First-principles data

Pt₆VSc in P4/mmm
functional: r2SCAN
bulk modulus K: 236 GPa

Ni₃CaGe₂ in P6₃/mmc
functional: HSE06
calculated electronic band gap: 0.00 eV